{"compound": "gas-phase reaction Zn(vinyl)Cl → ZnCl + vinyl", "method": "a collision-limit estimate on PBE0-D3(BJ)", "remark": "not checked against measurements", "log10 of an upper bound on the high-pressure rate constant in s⁻¹ (200 °C)": -17.8, "log10 of an upper bound on the high-pressure rate constant in s⁻¹ (300 °C)": -11.5, "log10 of an upper bound on the high-pressure rate constant in s⁻¹ (400 °C)": -7.1}
{"compound": "GeNb3S6", "space_group": "P63/mcm", "system": "r2SCAN structure", "method": "r²SCAN + SOC + Boltzmann transport with a constant mean free path", "remark": "not checked against measurements", "transverse orbital magnetoresistance Δρ/ρ (averaged over three axes, with field times mean free path at 100 T nm) [%]": 2.9, "transverse orbital magnetoresistance Δρ/ρ (averaged over three axes, with field times mean free path at 1000 T nm) [%]": 71, "longitudinal orbital magnetoresistance Δρ/ρ (averaged over three axes, with field times mean free path at 100 T nm) [%]": 0.059, "longitudinal orbital magnetoresistance Δρ/ρ (averaged over three axes, with field times mean free path at 1000 T nm) [%]": 0.54}
{"compound": "amorphous In-Ga-Zn oxide (In:Ga:Zn = 3:2:1)", "system": "In atom (bonded to 6 O; 3.83 Å from the defect) at an O vacancy holding one H (charge +1; as H on metal; the missing O was bonded to 2 In and 2 Ga; nearest metals In at 2.0 Å, Ga at 2.3 Å, In at 2.3 Å, Ga at 2.4 Å and In at 2.9 Å)", "method": "HSE06 on r²SCAN geometries", "remark": "such values missed their lab check, which had only other elements; a learned potential made the glass; the sign means little, as η is near 1", "quadrupole coupling C_Q of ¹¹⁵In [MHz]": 352}
{"compound": "low-density amorphous InGaZnO4 (4.75 g/cm³) with one O atom replaced by N", "system": "original O-site coordination: Ga, Zn and In at 1.83, 2.00 and 2.06 Å, respectively", "method": "HSE06 (relaxed in HSE06)", "remark": "a learned potential made the glass; not checked against measurements, and a related check on crystals missed; one site in one model", "effective correlation energy U [eV]": 0.88}
{"compound": "gas-phase dissociative electron attachment e⁻ + SiH3(OSiMe3) → SiH3 + OSiMe3⁻", "method": "CCSD(T)//ωB97X-D3(BJ)", "remark": "not checked against measurements", "thermochemical threshold energy at 0 K [eV]": 2.51}
{"compound": "dissociation of TiH2F2 into TiH2F and F in the gas phase", "method": "CCSD(T)//ωB97X-D3(BJ)", "remark": "not checked against measurements", "bond dissociation energy at 0 K [eV]": 6.19}
{"compound": "2-atom magnesium cluster on the (111) surface of copper", "system": "lowest-energy structure found, unreacted with the surface", "method": "RPBE", "remark": "the same calculation in r2SCAN+rVV10 missed its lab check", "binding energy per atom against isolated adatoms (positive if bound) [eV]": -0.05, "energy to detach one atom as an isolated adatom [eV]": -0.10, "energy per atom relative to the bulk metal [eV]": 0.04, "binding energy per atom against free atoms (positive if bound) [eV]": 1.30}
{"compound": "orthorhombic Pca2₁ HfO2", "system": "-3% biaxial strain relative to the polar phase's (111) plane, lowest-energy orientation for this phase", "method": "HSE06 on r²SCAN+rVV10 geometries", "remark": "not checked against measurements", "calculated band gap [eV]": 6.11}
{"compound": "TaSiAs", "space_group": "P4/nmm", "system": "DFT-r2SCAN optimised crystal structure", "method": "r²SCAN", "ballistic conductance per area (across the (001) plane) [×10¹⁵ S/m²]": 0.245, "ballistic conductance per area (across the (100) plane) [×10¹⁵ S/m²]": 0.234, "ballistic conductance per area (across the (110) plane) [×10¹⁵ S/m²]": 0.230, "ballistic conductance per area (across the (101) plane) [×10¹⁵ S/m²]": 0.248, "ballistic conductance per area (across the (111) plane) [×10¹⁵ S/m²]": 0.242}
{"compound": "polar orthorhombic (Pca21) HfO2 with Al on 12.5% of the cation sites and compensating vacancies on 3.12% of the O sites, with the dopants filling adjacent cation planes in turn, normal to the polar phase's a axis", "system": "stress-free, Hf28Al4O62 cell, uniform polarization reversal through the tetragonal structure", "method": "r²SCAN+rVV10", "remark": "this method missed its lab check; the tetragonal structure is distorted; real films switch at far lower fields", "intrinsic coercive field from the path's steepest slope (forward) [MV/cm]": 19.6, "intrinsic coercive field from the path's steepest slope (backward) [MV/cm]": 36.2}
{"compound": "hydroxylated cubic bixbyite In2O3(111) with 3.4 bridging OH groups per nm²", "system": "reaction O-H* + HfCl4 → O-HfCl3* + HCl (first ligand exchange), 1.78 nm² slab cell", "method": "r²SCAN+rVV10", "remark": "this method missed its lab check on barriers; the saddle may be that of another motion", "activation barrier (from the adsorbed state) [eV]": 1.41, "transition-state energy (relative to the separated reactants) [eV]": -1.31}
{"compound": "bixbyite yttrium sesquioxide", "system": "zinc interstitial defect", "method": "r²SCAN", "remark": "the spin is unsure; a lower state may be missing; the guest may have taken a host atom's site", "unpaired electrons (charge -2)": 0.0}
{"compound": "gaseous ZnMe(CH2tBu)⁺", "system": "doublet, cation of: methyl(neopentyl)zinc", "method": "ωB97X-D3(BJ)", "zero-point energy [eV]": 4.986}
{"compound": "CH2C(O)CHCCHCH(ads) → CH2C(O)CHCCHC(ads) + H(ads) on the Rh(111) surface", "method": "optB88-vdW//rev-vdW-DF2", "remark": "not checked against measurements", "reaction energy (each species adsorbed separately) [eV]": 0.10}
{"compound": "reaction Ti(CH3)2Cp2* → Ti(CH3)Cp2* + CH3* on Si-terminated C49-TiSi2(021) (axes a < c < b)", "method": "optB88-vdW//rev-vdW-DF2", "remark": "the same calculation in rev-vdW-DF2 missed its lab check; only an estimate, as no saddle converged", "activation barrier from the adsorbed reactant [eV]": 0.30, "energy of the transition state relative to the gas-phase reactant [eV]": -1.00}
{"compound": "reaction N2H4* → 2 NH2* on N-terminated ε-TaN(10-11)", "method": "harmonic transition-state theory on rev-vdW-DF2", "remark": "this method missed its lab check on barriers", "log10 of the forward rate constant in s⁻¹ (200 °C)": 11.1, "log10 of the forward rate constant in s⁻¹ (300 °C)": 11.5, "log10 of the forward rate constant in s⁻¹ (400 °C)": 11.8, "log10 of the backward rate constant in s⁻¹ (300 °C, per site at unit coverages)": -22.3, "log10 of the reaction probability per collision from the gas (300 °C)": 0.0}
{"compound": "a shorted capacitor of tetragonal (P4mm) BaTiO3 (001) between RuO2-ended SrRuO3(001) electrodes", "system": "17 cation planes thick, ending in BaO, cubic perovskite SrRuO3 strained to fit the film, abrupt single-domain model, with Pb in place of all the outermost cations at its top interface, polarized away from the top interface", "method": "r²SCAN+rVV10", "remark": "not checked against measurements; a band edge is near the Fermi level in r2SCAN+rVV10, so carriers may spill into the film", "out-of-plane polarization in the film's middle as a share of the bulk's [%]": 72}
{"compound": "amorphous SiO2 film surface with an areal OH density of 4.1/nm²", "system": "reaction W(CO)6 → W(CO)5* + CO, lateral cell area: 1.45 nm²", "method": "optB88-vdW//r²SCAN+rVV10", "remark": "not checked against measurements; one patch of a glass that a learned potential made; the slab has a lower form", "reaction energy (from the separated reactants to the adsorbed products) [eV]": 0.05, "reaction energy (from the separated reactants to the separated products) [eV]": 0.19, "desorption energy of the gaseous product [eV]": 0.13}
{"compound": "the aqueous cleavage of the Si-N bond of Si(OH)2-NH in the ring Si(OH)2NH(SiH2NH) (a cluster model of silicon nitride) by F⁻", "system": "3 further explicit waters, etchant at 1 mol/L, associative path", "method": "LC-ωPBE-D3(BJ)/SMD//B3LYP-D4", "remark": "this method missed its lab check; the change with temperature is unreliable; ωB97M-V's Si-N barriers are far below those from measured etch rates", "log10 of the Eyring rate per bond in s⁻¹ (80 °C, 1 mol/L of etchant)": 5.1}
{"compound": "HF-adsorbed fluorinated w-ZnO(10-10) (rearranged, with surface F, 6.0 HF/nm²)", "system": "lateral cell area of 1.34 nm²", "method": "r²SCAN+rVV10", "remark": "a rebuilt layer, which a real surface needn't reach", "shift of the vacuum level from the unmodified surface (against the potential deep in the slab) [eV]": -0.41}
{"compound": "clean tungsten (110) versus OH-terminated amorphous SiO2 (4.1 OH/nm²)", "system": "initial uptake of (cyclopentadienyl)tris(dimethylamido)hafnium after the inhibitor 3-hexyne (100 Pa; a layer with a one-molecule gap in each cell wherever it stays), under 10 Pa of precursor", "method": "transition-state theory on optB88-vdW//r²SCAN+rVV10 (no better than guessing on published processes)", "remark": "r2SCAN+rVV10 missed its lab check on sticking probabilities; first steps on ideal surfaces, not a film's selectivity; one patch of a glass that a learned potential made; the slab has a lower form; this approach missed its lab check on selectivity; uptake on W(110) is rough", "log10 of the uptake rate on W(110) over that on SiO2 (150 °C)": -10.3, "log10 of the uptake rate on W(110) over that on SiO2 (250 °C)": -10.5, "log10 of the uptake rate on W(110) over that on SiO2 (350 °C)": -10.5}
{"compound": "tetragonal (P42/nmc) ZrO2 with Si on 6.25% of the cation sites, with the dopants filling adjacent cation planes in turn, normal to the polar phase's b axis", "system": "stress-free, Zr30Si2O64 cell", "method": "r²SCAN+rVV10", "remark": "this method missed its lab check", "mean static permittivity (at fixed strain)": 35.5, "lowest principal static permittivity (at fixed strain)": 22.2, "middle principal static permittivity (at fixed strain)": 38.5, "highest principal static permittivity (at fixed strain)": 45.7}
{"compound": "Ir(111), with a quarter layer of O in fcc hollows (2×2)", "system": "O atom (bonded to O, and to Ir of the surface) of intact adsorbed O2, coverage 0.98 per nm²", "method": "r²SCAN+rVV10", "bond length O-O [Å]": 1.42, "bond length O-Ir (to the surface) [Å]": 1.99, "height above the adsorbate-free surface's top heavy atom [Å]": 0.7}
{"compound": "gaseous Rh(CH3O)(acac)2", "system": "acac: acetylacetonate", "method": "ωB97X-D3(BJ)", "dipole moment [D]": 1.05}